We ran r2SCAN shifted to the HSE06 gap on Sm2OSeF2 (P63/m) and found that its ordinary refractive index at 589 nm is 2.15 and its n$_c$(589 nm) is 2.28.